Within harmonic transition-state theory on rev-vdW-DF2, the reaction AlH(CH3)2* → AlH(CH3)* + CH3* on Al/Ni-terminated NiAl(110) precovered with 3.0 Me-amd per nm² (1.64 nm² cell, Me-amd: N,N'-dimethylacetamidinate) (remark: this method missed its lab check on clean surfaces' barriers; the barrier may be too high, as the path starts above the reactants' lowest state; the layer rearranges into a higher form than its reference, and a lower one may exist) is found to have a base-10 logarithm of the forward reaction rate constant in s⁻¹ at 200 °C of 5.6, a base-10 logarithm of the forward reaction rate constant in s⁻¹ at 300 °C of 6.7, a base-10 logarithm of the forward reaction rate constant in s⁻¹ at 400 °C of 7.5, a log10 k_b (s⁻¹ per site, unit coverages) at 300 °C of 4.4 and a common logarithm of the reaction probability per surface collision from the gas phase at 300 °C, layer blocking not included of -4.3.

The etch step (*O)2SiF2 + H2O(g) → (*O)SiF2(OH) + *OH (H2O breaking the Si-O back bond; once the site has reacted with 1 HF) on α-quartz SiO2(10-10) with 7.6 vicinal silanols per nm² (1.31 nm² cell) was studied in r²SCAN+rVV10, where its newly formed Si–O bond distance in the product state equals 1.61 angstrom and its newly formed O–H bond distance in the product state equals 0.98 angstrom.

the TS of the ligand exchange TaH2F3(g) + SiH4(g) → TaH3F2(g) + SiH3F(g) (on the singlet surface) was studied in ωB97X-D3(BJ), where its distance between the Ta and F atoms of the bond being broken equals 2.12 angstrom, its bond order (Mayer) of the Ta–F bond undergoing cleavage equals 0.41, its distance between the Si and H atoms of the bond being broken equals 1.79 angstrom, its bond order (Mayer) of the Si–H bond undergoing cleavage equals 0.35, its interatomic distance R(Ta-H) of the incipient bond equals 1.83 angstrom and its Ta–H Mayer bond order (forming bond) equals 0.58.

an SnS-type monolayer of Sn2STe (Sn and S above, Sn and Te below) (relaxed from a polar start) was studied in DFT (r2SCAN) (remark: not checked against measurements), where its Z_eff per metal atom over its polar displacement equals 4.4 e.

Within DD-PBE0 on HSE06 geometries, the H_i-Al_Hf associate in HfZrO4 (space group Pc) (polar orthorhombic phase, Hf and Zr in alternate (001) planes, charge -1, spin 1/2, about C1 symmetry, nucleus: Al with 6 O at 1.88 to 2.04 Å, part of the defect, 3.96 Å from the atom with the most spin) (remark: this charge is never the stable one) is found to have an e²qQ/h of ²⁷Al of 3.21 MHz and a local spin population from Voronoi analysis of 0.000 electrons.

An O atom (neighbours Ga at 1.82 Å (which has 4 O), Zn at 1.95 Å (4 O), In at 2.10 Å (6 O); 3.83 Å from the defect) at an O vacancy holding one H (charge -1; as H on metal; the missing O was bonded to 1 In and 2 Ga; nearest metals Ga at 1.8 Å, In at 2.4 Å, Ga at 2.8 Å, In at 3.4 Å and Ga at 3.5 Å) in amorphous phase of In-Ga-Zn-O with 3:2:1 cation stoichiometry was studied in DFT (r2SCAN) (remark: such values missed their lab check; a learned potential made the glass; it may ionize in a larger cell; metals trap two of the electrons, and in HSE06 such forms are almost never as stable as charge +1), where its ¹⁷O quadrupole coupling constant (C_Q) equals 4.48 MHz and its quadrupolar asymmetry equals 0.51.

Re_Si in zircon-type ZrSiO4 was studied in hybrid DFT (HSE06) (remark: spin-orbit coupling matters here, and is left out; less sure for a partly filled d or f shell; the host's gap may be too narrow), where its charge-state transition level (0/-) referenced to the VBM equals 5.08 eV, its charge-state transition level (0/-) under the CBM equals 1.38 eV, its charge-state transition level (-/3-) referenced to the VBM equals 5.63 eV and its charge-state transition level (-/3-) under the CBM equals 0.83 eV.

Within ωB97X-D3(BJ), the reactant complex of the gas-phase protolysis Ga(C2H5)3 + CH3SH → Ga(C2H5)2(CH3S) + C2H6 (singlet) is found to have a H-C bond distance (bond that forms during the reaction) of 3.24 angstrom and a H-C Mayer bond order (bond formed by the reaction) of 0.00.

The reaction AlMe3 → AlMe2* + Me* (dissociative adsorption) on bare Ni(111) (0.83 nm² cell) was studied in r²SCAN+rVV10 (remark: not checked against measurements), where its E_ads before reaction (negative = bound) equals -1.73 eV and its energy of reaction, from isolated reactants to product equals -2.07 eV.

The band of the C-H stretch of CH2 bonded to C and N (the lower in wavenumber of 2 such; one mode per cell) at the reacting site after the step Ge-H* + Hf(NEtMe)4 → Ge-NEtMe* + HfH(NEtMe)3 on Ge(100)-(2×1), with one H on each dimer atom (1.3 nm² cell) was studied in rev-vdW-DF2 (remark: the product may have lower forms), where its average length of the stretching bonds equals 1.116 angstrom.

An N atom (in C9H17N2Zr; bonded to 2 C and Zr) of the adsorbed product of the step O-H* + ZrCp(NMe2)3 → O-Zr(C5H5)(NMe2)2* + HNMe2 on hydroxylated bixbyite In2O3(111) surface with 3.4 bridging OH groups per nm² (coverage 0.56 × 10¹⁴ cm⁻²) was studied in r²SCAN+rVV10 (remark: the product may have lower forms), where its smallest bond length d(N–C) equals 1.47 angstrom, its maximum N–C bond length equals 1.48 angstrom, its nitrogen–zirconium bond length equals 2.16 angstrom and its height h above the top non-H atom of the adsorbate-free slab equals 1.2 angstrom.

a single hydrogen adatom supported on monolayer PtS2 in the 1T phase was studied in DFT (PBEsol) (remark: the same calculation in r2SCAN+rVV10 missed its lab check on barriers), where its lowest hopping diffusion barrier equals 0.473 eV.

Within r²SCAN+rVV10 on rev-vdW-DF2 geometries, an ordered monolayer of the aminosilane C10H17NSi (O-H* + R-SiMe2(NMe2) → O-SiMe2R* + HNMe2, R = phenyl) on 4H-SiC(0001), with one OH on each top Si atom (1-molecule cell, 2.04 molecules/nm²) (remark: not checked against measurements; on the hexagonally stacked one of this polytype's two terraces; the reference surface relaxed to a lower form) is found to have a reaction energy per molecule relative to the uncoated surface and gas-phase molecules (negative = favorable) of -0.61 eV.

SiH3Cl(a) → SiH2Cl(a) + H(a) on Si-terminated t-WSi2(112) predosed to a coverage of 16.9 F atoms/nm² (surface cell area 1.24 nm²) was studied in r²SCAN+rVV10//rev-vdW-DF2 (remark: the same calculation in rev-vdW-DF2 missed its lab check on clean surfaces' barriers; the surface itself rearranges; the layer has a lower arrangement that the search missed; the barrier may be too high, as the path starts above the reactants' lowest state; the layer rearranges into a higher form than its reference, and a lower one may exist; may include a further rebuilding of the surface), where its reaction barrier measured from the adsorbed reactant equals 2.43 eV.

the homogeneous gas reaction Ta(CH3)3Cl2 + Cl → Ta(CH2)(CH3)2Cl2 + HCl (abstraction by Cl) was studied in transition-state theory with Eckart tunneling on PW6B95-D3(BJ)//ωB97X-D3(BJ) (remark: not checked against measurements; overstated, as the saddle lies below the reactants), where its log10 of the high-pressure-limit rate constant (cm³ molecule⁻¹ s⁻¹) at 100 °C equals -9.5, its log10 of the high-pressure-limit rate constant (cm³ molecule⁻¹ s⁻¹) at 200 °C equals -9.5, its log10 of the high-pressure-limit rate constant (cm³ molecule⁻¹ s⁻¹) at 300 °C equals -9.7 and its log10 of the high-pressure-limit rate constant (cm³ molecule⁻¹ s⁻¹) at 400 °C equals -9.9.

Within RPBE, N on S's site next to Ta on W's site in 2H-WS2 (space group P63/mmc) (2H polytype, at the measured lattice, charge 0, Cs symmetry, local vibrational mode: the 2nd highest of 4, mainly a stretch of Ta-N) is found to have a wave number within the harmonic approximation of 592 cm-1.